First-principles data

Formula & Symmetry & Case & observed & Theory & Remark & Result \\
\hline
Au2 Mn1 & I4/mmm, no. 139 & +2.4% biaxial strain in the (001) plane & unstrained Au2 Mn1 (I4/mmm): saturation moment per atom = 1.16 μB (in a saturating field, field-induced ferromagnetic state, above 20 kOe) & DFT-PBEsol & - & net magnetization 1.33 μB per atom \\
ordered AlP0.25As0.75 & P-43m, no. 215 & +2% uniaxial strain along [001] & - & DFT-PBEsol & - & theoretical minimum direct band gap 1.152 eV \\
Ti2CrCN2 & P-3m1 & -2.25% biaxial strain in the (11-20) plane, other dimensions held & - & PET-OMat-S (machine-learned potential) & - & E_strain 18.73 meV atom⁻¹; average in-plane stress (tensile positive) -14.81 GPa \\
Nb1 Ti1 & R-3m, no. 166 & - & - & rev-vdW-DF2 & doubtful: it includes the strain energy of another functional's geometry & ΔHf 0.18 eV atom⁻¹ \\
S2 W1 & - & two-dimensional (2D) nanosheet & - & DFT-PBE & - & electron affinity χ 3.87 eV \\
GaAl5P5Sb & Cm & - & - & DFT (LDA) & doubtful & electron band mass 0.34 m_e \\
EuHfO2S & P4/mmm & - & - & DFT-PBEsol & - & largest single-site spin moment (m_max) 6.624 Bohr magnetons \\
Ga1 Lu1 O3 & P63/mmc, no. 194 & +2.25% shear strain between [0001] and [11-20] & - & LAK & - & directionally averaged hole effective mass (harmonic mean) 1.221 m_e; E_strain 2.075 meV atom⁻¹; τ 2.521 GPa \\